Calculated properties

r²SCAN gives K$_{2}$Li$_{4}$Te$_{3}$ in I4/mmm, tetragonal a shear modulus of 15 GPa and a Young's modulus of 37 GPa.

r²SCAN predicts that MgCu in Pm$\bar{3}$m, cubic has a shear modulus of 42 GPa and a Young's modulus of 106 GPa.

r²SCAN predicts that K2Ba2W3O12 in P1 has a shear modulus of 13.7 GPa and a Young's modulus of 35 GPa.

r²SCAN predicts that BaAl$_{2}$O(BO$_{3}$)$_{2}$ in Cm, monoclinic has a shear modulus of 27 GPa and a Young's modulus of 70 GPa.

r²SCAN predicts that CaPtAl in Pnma, orthorhombic has a shear modulus of 33 GPa and a Young's modulus of 89 GPa.

PBE predicts that NiBeB$_{2}$ in Amm2, orthorhombic has a shear modulus of 73 GPa and a Young's modulus of 195 GPa.

r2SCAN+rVV10 predicts that RbBF4 in Pnma has a shear modulus of 8 GPa and a Young's modulus of 22 GPa.

r²SCAN predicts that LiRhBe in P4/nmm, tetragonal has a shear modulus of 32 GPa and a Young's modulus of 81 GPa.